Within DD-PBE0 on HSE06 geometries, Ti on In's site next to interstitial O in bixbyite In2O3 (Ia-3) (charge 0, spin 1/2, on the In site with 6 O at a mean 2.19 Å, about C1 symmetry) (remark: this charge is never the stable one) is found to have a total spin-up minus spin-down population of the In atoms of -0.01 electrons, a total spin-up minus spin-down population of the O atoms of 1.05 electrons and a total spin-up minus spin-down population of the Ti atoms of -0.04 electrons.

A phosphorus self-interstitial (P_i) in zinc-blende InP (F-43m) (0 charge state, S = 1/2, symmetry close to Cs) was studied in DD-PBE0 on HSE06 geometries, where its total spin-up minus spin-down population of the In atoms equals 0.11 electrons and its total spin-up minus spin-down population of the P atoms equals 0.89 electrons.